Simulation summary

Compound  Symmetry  Case  Method  Work function φ [eV]
(11-20) RhCu2Al3 surface  P-3m1  4.2 Å film  DFT-PBEsol  4.8